Calculated properties

tetragonal ordered MgS0.6Te0.4 (I-4m2) / DFT (PBEsol) / calculated Eg (direct) 2.136 eV